Calculated properties

1. YFeInGaN4 (space group P1): DFT-r2SCAN volume 13.2 Å³ per atom
2. WBi (space group Pmma): r2SCAN+rVV10 volume 24.7 Å³ per atom
3. CaLa2ZrSe6 (space group Pnnm): DFT-r2SCAN volume 25.9 Å³ per atom
4. Mn2BN (space group P63/mmc): DFT-r2SCAN magnetic moment 0.00 μB per atom
5. RuWO5 (space group Cc): r2SCAN+rVV10 site magnetic moment (max.) 0.97 μ_B, magnetisation μ0M 0.00 T
6. LaIrCl (space group P-3m1): r2SCAN+rVV10 calculated band gap 0.00 eV
7. Fe9(OH)27·5H2O (space group P1): r2SCAN+U+rVV10 (remark: the magnetic order is undecided) site magnetic moment (max.) 4.03 μ_B, magnetisation μ0M 0.09 T, E(lowest non-FM order) − E(FM) -111 meV per magnetic atom
8. FeWCl6 (space group Cm): r2SCAN+U+rVV10 shear modulus 7 GPa, E 19 GPa
9. Ni3TiO5 (space group P-1): r2SCAN+U calculated band gap 2.73 eV
10. BeSiAsP (space group Cc): diffusion Monte Carlo on cohesion (with LDA's fixed nodes) diffusion Monte Carlo cohesive energy 3.94 eV/atom
11. w-boron nitride (space group P63mc): DFT-r2SCAN formation energy from the elements -1.30 eV/atom [lab value: formation enthalpy = -262 kJ/mol (w-BN (wurtzitic), 298 K, derived from measured w-BN to h-BN transformation enthalpy, differential scanning calorimetry)]
12. Ag3Ga2P3 (space group C2/m): r2SCAN+rVV10 calculated band gap 0.00 eV
13. CaNi4Si (space group Pnma), no spin: DFT-r2SCAN D_calc 5.96 g/cm3, cohesive energy (E_coh) 4.60 eV/atom, D(EF) 0.585 per eV per atom
14. Sc2GaTiO6 (space group Ibca): r2SCAN+U volume 11.2 Å³ per atom
15. Ni2MoO6 (space group P6322): r2SCAN+U D_calc 4.50 g/cm3, energy relative to the most stable decomposition products 306 meV per atom
16. Sr4BiO7 (space group P21): DFT-HSE06 calculated band gap 2.40 eV